Calculated properties

CrRb₂I₆O₁₈ (space group P1̄); PBE+U; V/N 17 Å³ per atom
AlLuO₃ (space group R3m), -3% isotropic strain within the (0001) plane; PET-OMat-S (machine-learned potential); V/N 11 Å³ per atom
Al₃CuPtTi (space group Amm2); PET-MAD-S 1.6 (machine-learned potential); V/N 14 Å³ per atom
Sn₃Cd₄Ni₃ (space group Im3̄m); PBE; V/N 20 Å³ per atom